Relaxed structures from a DFT study of NH2NH adsorbed on Rh(111) precovered with 3.0 PF3 per nm²

They can include metastable forms and reference structures, such as a clean host or a free molecule. Learned potentials proposed many of the starting structures, and made any amorphous part.

A slab (F9H3N2P3Rh64), relaxed in rev-vdW-DF2 with the first 32 atoms held:
81
Lattice="10.7803 0 0 -5.3901 9.336 0 0 0 22.5" pbc="T T F"
Rh 0 1.556 6
Rh 2.695 1.556 6
Rh 5.39 1.556 6
Rh 8.085 1.556 6
Rh -1.347 3.89 6
Rh 1.347 3.89 6
Rh 4.043 3.89 6
Rh 6.738 3.89 6
Rh -2.695 6.224 6
Rh 0 6.224 6
Rh 2.695 6.224 6
Rh 5.39 6.224 6
Rh -4.043 8.558 6
Rh -1.348 8.558 6
Rh 1.348 8.558 6
Rh 4.043 8.558 6
Rh 1.347 0.778 8.2
Rh 4.043 0.778 8.2
Rh 6.738 0.778 8.2
Rh 9.433 0.778 8.2
Rh 0 3.112 8.2
Rh 2.695 3.112 8.2
Rh 5.39 3.112 8.2
Rh 8.085 3.112 8.2
Rh -1.347 5.446 8.2
Rh 1.347 5.446 8.2
Rh 4.043 5.446 8.2
Rh 6.738 5.446 8.2
Rh -2.695 7.78 8.2
Rh 0 7.78 8.2
Rh 2.695 7.78 8.2
Rh 5.39 7.78 8.2
Rh 5.38 4.679 10.349
Rh 2.685 0 10.383
Rh 5.383 0.004 10.37
Rh 8.077 -0.001 10.381
Rh 10.777 0 10.383
Rh -1.344 2.331 10.36
Rh 1.341 2.34 10.362
Rh 4.036 2.35 10.39
Rh 6.736 2.349 10.374
Rh -0.006 4.678 10.385
Rh 2.685 4.681 10.367
Rh 8.072 4.678 10.375
Rh -1.36 7 10.353
Rh 1.348 7.009 10.372
Rh 4.037 7.002 10.365
Rh 6.722 7.003 10.411
Rh -0.007 1.552 12.52
Rh 2.693 1.587 12.529
Rh 5.373 1.556 12.512
Rh 8.097 1.561 12.521
Rh -2.69 6.235 12.509
Rh 2.67 6.251 12.499
Rh -1.353 8.56 12.525
Rh 4.026 8.567 12.529
Rh -1.351 3.88 12.59
Rh 1.351 3.883 12.608
Rh 4.05 3.896 12.614
Rh 6.778 3.862 12.584
Rh -0.019 6.237 12.605
Rh 5.363 6.198 12.601
Rh -4.051 8.557 12.71
Rh 1.332 8.572 12.714
N 4.908 4.931 14.183
P -0.026 4.594 14.432
N 6.131 4.258 14.571
P -4.062 8.571 14.84
P 1.3 8.709 14.843
H 4.357 5.237 14.996
H 5.937 3.405 15.114
H 6.757 4.89 15.092
F -0.019 3.24 15.317
F -1.218 5.267 15.315
F 1.134 5.291 15.33
F 6.804 0.798 15.544
F 2.411 0.054 15.644
F -3.887 7.197 15.633
F 5.448 9.076 15.632
F 2.428 7.995 15.686
F 0.058 8.197 15.666

A slab (F9H3N2P3Rh64), relaxed in rev-vdW-DF2 with the first 32 atoms held:
81
Lattice="10.7803 0 0 -5.3901 9.336 0 0 0 22.5" pbc="T T F"
Rh 0 1.556 6
Rh 2.695 1.556 6
Rh 5.39 1.556 6
Rh 8.085 1.556 6
Rh -1.347 3.89 6
Rh 1.347 3.89 6
Rh 4.043 3.89 6
Rh 6.738 3.89 6
Rh -2.695 6.224 6
Rh 0 6.224 6
Rh 2.695 6.224 6
Rh 5.39 6.224 6
Rh -4.043 8.558 6
Rh -1.348 8.558 6
Rh 1.348 8.558 6
Rh 4.043 8.558 6
Rh 1.347 0.778 8.2
Rh 4.043 0.778 8.2
Rh 6.738 0.778 8.2
Rh 9.433 0.778 8.2
Rh 0 3.112 8.2
Rh 2.695 3.112 8.2
Rh 5.39 3.112 8.2
Rh 8.085 3.112 8.2
Rh -1.347 5.446 8.2
Rh 1.347 5.446 8.2
Rh 4.043 5.446 8.2
Rh 6.738 5.446 8.2
Rh -2.695 7.78 8.2
Rh 0 7.78 8.2
Rh 2.695 7.78 8.2
Rh 5.39 7.78 8.2
Rh -0.003 0.008 10.378
Rh 2.699 0.001 10.373
Rh 5.385 0.01 10.408
Rh 8.075 0.002 10.359
Rh -1.347 2.332 10.374
Rh 1.34 2.33 10.375
Rh 4.032 2.338 10.358
Rh 6.735 2.332 10.362
Rh 0.002 4.676 10.358
Rh 2.704 4.667 10.41
Rh 5.38 4.67 10.363
Rh 8.072 4.661 10.384
Rh -1.341 7.013 10.371
Rh 1.35 7.005 10.384
Rh 4.033 7.002 10.373
Rh 6.726 7.008 10.358
Rh 2.642 1.547 12.512
Rh 8.078 1.542 12.518
Rh -1.354 3.916 12.522
Rh 1.324 3.9 12.521
Rh -2.709 6.221 12.511
Rh -0.015 6.215 12.531
Rh 5.395 6.255 12.515
Rh -4.06 8.543 12.526
Rh 1.342 8.586 12.532
Rh 4.028 8.561 12.518
Rh 5.364 1.572 12.604
Rh 4.026 3.849 12.603
Rh 6.778 3.918 12.58
Rh -0.024 1.563 12.712
Rh 2.694 6.226 12.717
Rh -1.363 8.552 12.713
N 4.933 2.843 14.176
N 6.126 3.557 14.568
P -0.08 1.58 14.839
P 2.76 6.269 14.844
P -1.413 8.512 14.838
H 4.387 2.521 14.987
H 6.766 2.956 15.105
H 5.888 4.409 15.095
F 3.447 0.455 15.635
F 9.385 2.05 15.604
F 3.946 5.53 15.629
F -2.268 7.44 15.628
F 2.871 7.637 15.63
F 0.141 0.243 15.654
F 0.938 2.477 15.655
F 1.582 5.642 15.69
F -0.075 8.341 15.667

A slab (F9H3N2P3Rh64), relaxed in rev-vdW-DF2 with the first 32 atoms held:
81
Lattice="10.7803 0 0 -5.3901 9.336 0 0 0 22.5" pbc="T T F"
Rh 0 1.556 6
Rh 2.695 1.556 6
Rh 5.39 1.556 6
Rh 8.085 1.556 6
Rh -1.347 3.89 6
Rh 1.347 3.89 6
Rh 4.043 3.89 6
Rh 6.738 3.89 6
Rh -2.695 6.224 6
Rh 0 6.224 6
Rh 2.695 6.224 6
Rh 5.39 6.224 6
Rh -4.043 8.558 6
Rh -1.348 8.558 6
Rh 1.348 8.558 6
Rh 4.043 8.558 6
Rh 1.347 0.778 8.2
Rh 4.043 0.778 8.2
Rh 6.738 0.778 8.2
Rh 9.433 0.778 8.2
Rh 0 3.112 8.2
Rh 2.695 3.112 8.2
Rh 5.39 3.112 8.2
Rh 8.085 3.112 8.2
Rh -1.347 5.446 8.2
Rh 1.347 5.446 8.2
Rh 4.043 5.446 8.2
Rh 6.738 5.446 8.2
Rh -2.695 7.78 8.2
Rh 0 7.78 8.2
Rh 2.695 7.78 8.2
Rh 5.39 7.78 8.2
Rh 4.033 7.011 10.346
Rh 2.695 0.013 10.366
Rh 10.771 0.004 10.363
Rh 1.343 2.341 10.381
Rh 4.038 2.337 10.37
Rh 6.737 2.334 10.384
Rh 9.429 2.335 10.38
Rh -2.695 4.67 10.359
Rh -0.003 4.674 10.382
Rh 2.688 4.685 10.382
Rh 5.386 4.682 10.385
Rh -4.042 7.009 10.359
Rh -1.351 7.008 10.376
Rh 1.339 6.999 10.408
Rh 0.01 9.335 10.35
Rh 2.701 9.33 10.407
Rh -0.003 1.564 12.525
Rh 5.383 1.562 12.525
Rh -1.37 3.89 12.522
Rh 1.333 3.889 12.528
Rh 4.045 3.884 12.517
Rh 6.717 3.916 12.531
Rh -2.723 6.225 12.526
Rh -4.017 8.572 12.495
Rh -1.356 8.576 12.519
Rh 1.305 8.578 12.523
Rh 2.665 6.202 12.589
Rh 5.387 6.23 12.606
Rh 4.062 8.531 12.6
Rh 2.691 1.564 12.709
Rh 8.082 1.554 12.705
Rh -0.036 6.228 12.73
N 4.553 7.275 14.174
N 3.344 6.596 14.574
P 8.11 1.498 14.83
P 2.698 1.556 14.836
P -0.394 6.168 14.827
H 5.107 7.596 14.98
H 3.549 5.74 15.106
H 2.725 7.218 15.11
F -1.527 7.038 15.512
F 7.693 0.155 15.593
F 1.698 0.619 15.635
F 4.007 1.161 15.631
F 9.461 1.728 15.623
F 2.388 2.892 15.639
F -0.729 4.805 15.561
F 7.209 2.475 15.684
F 0.773 6.611 15.83

A slab (F9H3N2P3Rh64), relaxed in rev-vdW-DF2 with the first 32 atoms held:
81
Lattice="10.7803 0 0 -5.3901 9.336 0 0 0 22.5" pbc="T T F"
Rh 0 1.556 6
Rh 2.695 1.556 6
Rh 5.39 1.556 6
Rh 8.085 1.556 6
Rh -1.347 3.89 6
Rh 1.347 3.89 6
Rh 4.043 3.89 6
Rh 6.738 3.89 6
Rh -2.695 6.224 6
Rh 0 6.224 6
Rh 2.695 6.224 6
Rh 5.39 6.224 6
Rh -4.043 8.558 6
Rh -1.348 8.558 6
Rh 1.348 8.558 6
Rh 4.043 8.558 6
Rh 1.347 0.778 8.2
Rh 4.043 0.778 8.2
Rh 6.738 0.778 8.2
Rh 9.433 0.778 8.2
Rh 0 3.112 8.2
Rh 2.695 3.112 8.2
Rh 5.39 3.112 8.2
Rh 8.085 3.112 8.2
Rh -1.347 5.446 8.2
Rh 1.347 5.446 8.2
Rh 4.043 5.446 8.2
Rh 6.738 5.446 8.2
Rh -2.695 7.78 8.2
Rh 0 7.78 8.2
Rh 2.695 7.78 8.2
Rh 5.39 7.78 8.2
Rh 2.696 0.005 10.38
Rh 5.387 0.011 10.409
Rh 10.775 0 10.376
Rh 1.347 2.341 10.376
Rh 4.038 2.336 10.355
Rh 6.733 2.326 10.361
Rh 9.431 2.334 10.357
Rh 0.003 4.676 10.374
Rh 2.703 4.665 10.405
Rh 5.375 4.675 10.366
Rh 8.073 4.665 10.385
Rh -1.344 7.009 10.37
Rh 1.346 7.005 10.364
Rh 4.033 7.01 10.376
Rh 6.732 7.006 10.353
Rh 2.689 9.335 10.38
Rh 2.638 1.536 12.515
Rh -0.02 1.565 12.518
Rh 8.093 1.561 12.524
Rh -1.365 3.896 12.52
Rh -2.709 6.221 12.517
Rh -0.005 6.23 12.529
Rh 2.692 6.226 12.525
Rh 5.388 6.24 12.512
Rh -4.053 8.551 12.524
Rh 1.332 8.575 12.532
Rh 5.363 1.577 12.604
Rh 4.033 3.873 12.613
Rh 6.781 3.918 12.573
Rh 1.325 3.897 12.707
Rh -1.359 8.553 12.719
Rh 4.03 8.558 12.707
N 4.933 2.862 14.171
N 6.135 3.561 14.565
P 1.286 3.944 14.832
P -1.418 8.382 14.839
P 4.064 8.555 14.834
H 4.396 2.522 14.979
H 6.767 2.95 15.101
H 5.915 4.418 15.091
F 10.377 0.238 15.618
F 2.077 2.827 15.648
F -0.074 3.83 15.633
F 1.874 5.186 15.618
F 4.507 7.25 15.623
F -0.338 7.518 15.607
F -2.692 7.796 15.579
F 4.112 0.352 15.743
F 2.735 8.831 15.653

A slab (F9H3N2P3Rh64), relaxed in rev-vdW-DF2 with the first 32 atoms held:
81
Lattice="10.7803 0 0 -5.3901 9.336 0 0 0 22.5" pbc="T T F"
Rh 0 1.556 6
Rh 2.695 1.556 6
Rh 5.39 1.556 6
Rh 8.085 1.556 6
Rh -1.347 3.89 6
Rh 1.347 3.89 6
Rh 4.043 3.89 6
Rh 6.738 3.89 6
Rh -2.695 6.224 6
Rh 0 6.224 6
Rh 2.695 6.224 6
Rh 5.39 6.224 6
Rh -4.043 8.558 6
Rh -1.348 8.558 6
Rh 1.348 8.558 6
Rh 4.043 8.558 6
Rh 1.347 0.778 8.2
Rh 4.043 0.778 8.2
Rh 6.738 0.778 8.2
Rh 9.433 0.778 8.2
Rh 0 3.112 8.2
Rh 2.695 3.112 8.2
Rh 5.39 3.112 8.2
Rh 8.085 3.112 8.2
Rh -1.347 5.446 8.2
Rh 1.347 5.446 8.2
Rh 4.043 5.446 8.2
Rh 6.738 5.446 8.2
Rh -2.695 7.78 8.2
Rh 0 7.78 8.2
Rh 2.695 7.78 8.2
Rh 5.39 7.78 8.2
Rh 8.083 0.008 10.345
Rh 2.684 0.005 10.376
Rh 5.38 0.01 10.362
Rh 1.331 2.336 10.352
Rh 4.037 2.346 10.364
Rh 6.739 2.337 10.36
Rh 9.418 2.327 10.411
Rh -0.013 4.667 10.379
Rh 2.689 4.674 10.372
Rh 5.383 4.673 10.383
Rh 8.078 4.669 10.382
Rh -1.355 7.004 10.359
Rh 1.344 7.016 10.389
Rh 4.044 7.018 10.379
Rh 6.733 7.007 10.38
Rh 5.388 9.334 10.407
Rh 0.022 1.568 12.523
Rh 2.683 1.574 12.515
Rh 5.343 1.572 12.498
Rh 1.335 3.897 12.524
Rh 6.718 3.898 12.527
Rh -2.689 6.22 12.524
Rh -0.001 6.249 12.528
Rh 2.678 6.223 12.517
Rh 5.39 6.222 12.526
Rh -1.336 8.56 12.526
Rh 8.051 1.531 12.595
Rh 4.059 8.534 12.595
Rh 1.338 8.569 12.599
Rh -1.359 3.885 12.703
Rh 4.027 3.898 12.711
Rh -4.019 8.56 12.732
N 7.549 0.278 14.172
N 3.368 8.934 14.573
P -1.395 3.831 14.829
P 4.011 3.898 14.837
P -3.665 8.508 14.83
H 6.994 0.596 14.978
H 9.376 0.221 15.109
H 3.162 8.08 15.11
F 2.661 0.238 15.535
F -3.063 7.225 15.537
F -0.976 2.489 15.593
F 4.97 2.924 15.641
F 2.685 3.562 15.632
F 8.032 4.056 15.62
F 4.377 5.223 15.634
F -0.498 4.811 15.684
F -4.896 8.682 15.837
